formula & symmetry & theory & net magnetization [Bohr magnetons per atom] \\
\hline
BaPb3SnS5 & R3m, #160 & r2SCAN+rVV10 & 0.0 \\
SrRh2P2 & I4/mmm & r²SCAN & 0.0 \\
LiNbO3-type ZnTiO3 & - & r2SCAN+rVV10 & 0.0 \\
Cs2Li3Br5 & C2/m, #12 & r2SCAN+rVV10 & 0.0 \\